Simulation summary

Ir1 Nb2 Pd1 [P4/mmm] was studied in N12, where its volume equals 15.8 Å³/atom.
Mg3 Se1 Te2 [I-4m2] was studied in DFT (PBEsol) (remark: doubtful), where its mh* (harmonic average over directions) equals 0.442 m_e.